Computed values

1. NNiSiSr [#129]: r2SCAN+rVV10 volume per atom 15.3 A^3/atom
2. lutetium telluride Lu2Te3 [#11]: DFT (PBEsol) volume per atom 31.9 A^3/atom